Simulation summary

With WC, we obtain for Zr₂WGe₂ in P4/mbm, tetragonal (remark: doubtful: it includes the strain energy of another functional's geometry) a formation energy of -0.64 eV/atom.